| Formula | Symmetry | System | Method | Remark | Computed VBM–CBM gap [eV] |
|---|---|---|---|---|---|
| AlRhIrMg | #216 | - | SOGGA | - | 0.00 |
| AlCuF6 | #147 | biaxial ε∥ = -1.6%, (0001) plane | DFT-HSE06 | doubtful | 3.54 |
| Pb3Hg3S2Se4 | Cm | - | DFT (LDA) | - | 0.45 |
| PbRhSc3Y3Si | #174 | biaxial ε∥ = -3.6%, (0001) plane | DFT-HSE06 | - | 0.00 |
| As2SeS2O2 | #15 | - | r2SCAN+D3(BJ) | - | 1.26 |
| Ti2Si3C5 | I-4m2 | on the lattice of Hf2Si3C5 | rMS-RPBEl | - | 0.50 |
| In3Al2As5 | R3m | on the lattice of In3Al2Sb5 | DFT-r2SCAN | - | 0.00 |
| Zn2NiMn | #139 | under 3 GPa | vdW-DF | - | 0.00 |
| Al2CuIr2MnZr2 | #42 | biaxial ε∥ = +1.5%, (100) plane | MS-PBEl | - | 0.00 |
| ordered Ga0.5Al0.5Se0.875S0.125 | #156 | under 3 GPa | B3PW91 | - | 1.94 |
| Cd3V | #221 | - | DFT-HSE06 | - | 0.00 |
| ordered Mg0.75Zn0.25Ge0.5Si0.5O3 | #1 | - | HSE06@PBE | - | 5.09 |